Simulation summary

| Crystal | Space group | System | Theory | Remark | Result |
|---|---|---|---|---|---|
| C8H20Cu2I2N4S4 | P-1 | - | rVV10 | doubtful | m<sub>h</sub>* (harmonic average over directions) 4.183 m₀ |
| BiISr<sub>2</sub> | R-3m, no. 166 | - | r2SCAN | - | m<sub>h</sub>* (harmonic average over directions) 0.457 m₀; VRH shear modulus G 13.54 GPa; Young's modulus (Voigt–Reuss–Hill average) 33.83 GPa; C11 45.42 GPa; C12 14.56 GPa |
| Mg<sub>2</sub>SSe<sub>2</sub>TeZn<sub>2</sub> | Amm2, no. 38 | - | LDA | - | m<sub>h</sub>* (harmonic average over directions) 0.302 m₀ |
| Ag<sub>2</sub>CuF<sub>4</sub> | Cmce, no. 64 | - | PBEsol | - | m<sub>h</sub>* (harmonic average over directions) 1.591 m₀; maximum local spin moment 0.639 μ_B |
| CF<sub>2</sub>O<sub>3</sub>S<sub>2</sub> | P3<sub>1</sub>21, no. 152 | - | rev-vdW-DF2 | - | m<sub>h</sub>* (harmonic average over directions) 3.734 m₀ |
| As<sub>2</sub>Br<sub>2</sub>MoW | P3m1, no. 156 | +2% (0001) biaxial strain, out-of-plane dimension fixed | r2SCAN+rVV10 | - | m<sub>h</sub>* (harmonic average over directions) 6.070 m₀; strain energy 9.679 meV per atom; mean in-plane stress σ<sub>∥</sub> (positive = tensile) 3.713 GPa |
| NbO<sub>8</sub>Sc<sub>2</sub>Ta | Pnc2, no. 30 | under 16 GPa pressure | r2SCAN | doubtful | m<sub>h</sub>* (harmonic average over directions) 0.903 m₀ |
| AsCs<sub>3</sub>O<sub>2</sub>S<sub>2</sub> | Imm2, no. 44 | - | PBEsol | doubtful | m<sub>h</sub>* (harmonic average over directions) 1.545 m₀ |
| Cr<sub>2</sub>KO<sub>8</sub>RbSr | R3m, no. 160 | (0001) in-plane biaxial strain of +1.5% | r2SCAN+rVV10 | doubtful | m<sub>h</sub>* (harmonic average over directions) 2.841 m₀ |
| AsCaO<sub>6</sub>P | P312, no. 149 | constrained to the CaSbAsO<sub>6</sub> lattice | PBEsol | doubtful | m<sub>h</sub>* (harmonic average over directions) 4.004 m₀ |
| cadmium metaborate | I4/m, no. 87 | - | r2SCAN+D3(BJ) | - | m<sub>h</sub>* (harmonic average over directions) 1.466 m₀ |
| Ga<sub>2</sub>Se<sub>6</sub>Zn<sub>3</sub> | R3, no. 146 | (10-10) in-plane biaxial strain of +1% | PBEsol | - | m<sub>h</sub>* (harmonic average over directions) 0.458 m₀; strain energy 1.185 meV per atom; mean in-plane stress σ<sub>∥</sub> (positive = tensile) 0.922 GPa |
| Ba2CaMgCd2Sb2As2 | Cm | - | LDA | - | m<sub>h</sub>* (harmonic average over directions) 0.152 m₀ |
| Sn2SeTe | - | sheet, +1% biaxial strain in its plane | LAK | doubtful: it relaxed to a cell whose proportions differ from the given one's by over 8% | m<sub>h</sub>* (harmonic average over directions) 0.877 m₀; strain energy 0.854 meV per atom; average in-plane stress (tensile positive) 0.304 N/m |
| Pb2SnO4 | I4/mmm | at 3 GPa | WC | doubtful | m<sub>h</sub>* (harmonic average over directions) 0.651 m₀ |
| F<sub>3</sub>H<sub>3</sub>Mo | R3m, no. 160 | under 12 GPa pressure | LDA | - | m<sub>h</sub>* (harmonic average over directions) 1.438 m₀ |
| C16H11BrO | P1 | - | TM | - | m<sub>h</sub>* (harmonic average over directions) 2.689 m₀ |
| magnesium tetraboride | Pnma, no. 62 | (001) in-plane biaxial strain of +3.6% | r2SCAN | doubtful: the gap is so narrow that the bands may be inverted | m<sub>h</sub>* (harmonic average over directions) 0.118 m₀ |
| Cd<sub>2</sub>Mg<sub>2</sub>Te<sub>5</sub>Zn | Imm2, no. 44 | - | vdW-DF-cx | - | m<sub>h</sub>* (harmonic average over directions) 0.295 m₀ |
| C16H16N2S4 | P-1 | - | HISS | doubtful | m<sub>h</sub>* (harmonic average over directions) 3.162 m₀ |
| HgK<sub>2</sub>SiTe<sub>4</sub> | I-42m, no. 121 | +1.5% [001] uniaxial strain | PBEsol | doubtful | m<sub>h</sub>* (harmonic average over directions) 0.692 m₀ |
| magnesium polonide | F-43m, no. 216 | - | SCAN+rVV10 | - | m<sub>h</sub>* (harmonic average over directions) 0.270 m₀ |
| C<sub>32</sub>H<sub>22</sub>O<sub>2</sub> | P2<sub>1</sub>/c, no. 14 | under 2 GPa pressure | PBEsol+D3(BJ) | - | m<sub>h</sub>* (harmonic average over directions) 0.719 m₀ |
| In4GaScSb6 | Pmm2 | - | v2-sregTM | - | m<sub>h</sub>* (harmonic average over directions) 0.207 m₀ |